DFT results

Crystal, Space group, Case, Method, Remark, Result, measured
Zr₄C₃N, Pm-3m, "substitutional O on the C site, substitution level 1/12", DFT-PBE, doubtful, ΔE_sub -3.91 eV, -
Au₂Ag₃Pd₃In₂, Pm, -, LAK, -, density of states N(E) averaged over approximately E_F ± 0.4 eV 0.281 states/eV per atom, -
Ga2Al4PAs5, P3m1, "Si substituting for As (site 5 of 5), 1 in 15", DFT (LDA), -, ΔE_sub 2.04 eV, -
CdHgSSe, R3m, -, DFT (r2SCAN), -, theoretical energy gap between occupied and unoccupied states 0.178 eV, -
Sn3H, -, sheet, MS2, -, theoretical band gap 0.00 eV, -
Mo, -, "(110) film, about 9 Å thick, with W for the outermost Mo", PW91, -, density of states N(E) averaged over approximately E_F ± 0.2 eV 0.769 states/eV per atom, -
Mg₃ZnSn₂Si₂N₈, C2, -, DFT-PBE, -, volume per atom 12.4 Å^3/atom, -
ordered RuGe₀.₅Si₀.₅, P2₁, -, PET-OMAD-S (machine-learned potential), without LO-TO splitting, ω_max(Γ) 417 cm-1, -
Ca₄As₂Se, P-6m2, -, SevenNet-0 (machine-learned potential), -, volume per atom 31.0 Å^3/atom, -
zinc aluminate, Cmcm, -, PBE+D3(BJ), -, theoretical width of the largest electronic gap close to E_F 3.569 eV; theoretical energy gap between occupied and unoccupied states 3.569 eV, -
LiPt, -, "slab model of the (11-20) surface, around 8 Å in thickness", DFT-PBE, -, theoretical band gap 0.00 eV, -
Li2TaNbO6, Amm2, "neutral Nb-on-Li antisite, 30-atom cell, from the pure elements", DFT (r2SCAN), doubtful: it includes the strain energy of another functional's geometry, formation energy E_f 3.31 eV, -
RuCuAl4, P4/mmm, "(101) surface, 10.0 Å film", DFT (r2SCAN), -, work function 4.31 eV, -
CsCl-type caesium iodide(110) surface, -, 6.6 Å thin film, PET-OMAD-S (machine-learned potential), -, surface energy σ 0.11 J/m^2, -
Nb3CN2, Immm, "(001) surface, 18.8 Å film", DFT-PBE, -, density of states N(E) averaged over approximately E_F ± 0.2 eV 0.417 states/eV per atom, -
ordered Ba₀.₂₅Sr₀.₇₅, Fm-3m, "neutral Ba antisite on the Sr site (next to 4 Ba and 4 Sr), 32-atom supercell, Ba-rich conditions", DFT (r2SCAN), -, formation energy E_f -0.01 eV, -
manganese monoselenide, -, "slab model of the (001) surface, ~8 Å thick, outermost Mn replaced by Ni", DFT-PBEsol, -, mean NN distance 2.393 Å; separation of the outermost nuclei along the surface normal 4.937 Å; d_NN between a substituted site and the rest of the film 2.318 Å, -
Tl2ZnI2Cl2, P21, -, DFT-PBE, -, electron effective mass 0.69 m0, -
LiAg2Cd, P4/mmm, -, PET-MAD-S 1.6 (machine-learned potential), -, minimum optical phonon frequency ω_min at the Γ point (imaginary modes negative) 88.77 cm-1, -
ditantalum pentoxide(100) surface, Pmmn, 9.6 Å thin film, HSE06@PBE, -, E_vac − E_CBM 3.11 eV, Ta2O5 (phase not stated): electron affinity 3.3 eV
CdZn₂Te₃, P3m1, "neutral Zn antisite on the Cd site, 24-atom supercell, elemental reference states", DFT-PBEsol, -, formation energy E_f -0.12 eV, -
Na₆AgAuO₂, Fm-3m, -, SevenNet-l3i5+D3(BJ) (machine-learned potential), -, isotropic shear modulus μ (Hill approximation) 20.55 GPa; Young's modulus (Voigt–Reuss–Hill average) 51.48 GPa; highest Gamma-point phonon wavenumber of the calculated cell 324.0 cm-1; ΔH_mix relative to Na₃AuO (Pm-3m) and Na₃AgO (Pm-3m) 1.441 meV/atom, -
Al₂GaP₂As(010) surface, Imm2, 7.9 Å thin film, DFT-PBE, -, mean NN distance 2.373 Å; slab thickness between the outermost nuclei 6.433 Å; shortest interatomic distance 2.345 Å, -
ordered Zr₀.₂₅Ti₀.₇₅O₂, C222, "substitutional Nb on the Ti site (site 2 of 2), substitution level 1/9", DFT-PBE, doubtful, net magnetic moment of the simulation cell (spin only) 0.333 μ_B; largest local magnetic moment (spin contribution) 0.045 μ_B, -
MgAuGa, P31m, "substitutional Cu on the Au site (next to 6 Ga and 3 Mg), substitution level 1/9", MS2, -, density of states N(E) averaged over approximately E_F ± 0.4 eV 0.288 states/eV per atom, -
AuCoAs₂, P-3m1, "neutral As vacancy defect, supercell size: 36 atoms", DFT-PBE, -, average outward relaxation of the first-neighbor shell around the defect 0.119 Å; maximum host-atom displacement 0.261 Å, -
Ti₂N₂O, Cmc2₁, -, AM05, -, heat of formation -1.98 eV/atom, -
CsAgF3, I4/mcm, -, DFT (LDA), -, density of states N(E) averaged over approximately E_F ± 0.4 eV 0.246 states/eV per atom, -
Ba₂CoCuO₆, P-3m1, -, DFT-PBEsol, -, theoretical band gap 0.00 eV, -
ZrTa₃C₄, Pm-3m, "neutral Ta vacancy defect, 32-atom supercell, elemental reference states", DFT-PBEsol, -, formation energy E_f 5.21 eV, -
Ga₂AlN₃, Cmc2₁, "neutral N vacancy defect (site 1 of 3), 24-atom supercell, elemental reference states", DFT-PBEsol, -, formation energy E_f 4.15 eV, -
aluminium arsenide, -, "slab model of the (110) surface, ~8 Å thick, outermost As replaced by Sb", DFT-PBEsol, -, mean NN distance 2.481 Å; separation of the outermost nuclei along the surface normal 7.110 Å; d_NN between a substituted site and the rest of the film 2.597 Å, -